Ni2KSe2 (space group I4/mmm, tetragonal), (101)-oriented surface, 3.7 Å thin film / PET-OMat-S (machine-learned potential) / surface energy 0.28 J m⁻²
Ni2PtFe3 (space group Cmmm, orthorhombic) / DFT-PBE / cell volume per atom 12.2 Å³ per atom
Al3Ti4Si5 (space group Cm, monoclinic) / DFT-PBEsol / cell volume per atom 14.6 Å³ per atom
Zr2TiC3 (space group Immm), (001) surface, 9.7 Å film / DFT-PBEsol / average DOS within approximately ±0.2 eV of the Fermi level 0.247 states/eV per atom
Fe2Li2PAs (space group P4mm, tetragonal), substitutional Mg on the Li site (next to 4 As, 4 Fe and 1 P), with 25% magnesium / rSCAN / average DOS within approximately ±0.4 eV of the Fermi level 0.448 states/eV per atom
NbSSe (space group P-3m1, trigonal), nanosheet, 1-layer / PBE+D3(BJ) / mean nearest-neighbour distance 2.510 Å / thickness between the outermost atoms 3.241 Å / a 3.371 Å
Zr5Te4 (space group I4/m, tetragonal), (110)-oriented surface, 15.2 Å thin film / DFT-r2SCAN / calculated E_g 0.00 eV
α-Ta2C (space group P-3m1), neutral Ta vacancy, 27-atom cell / DFT-PBE / average DOS within approximately ±0.4 eV of the Fermi level 0.377 states/eV per atom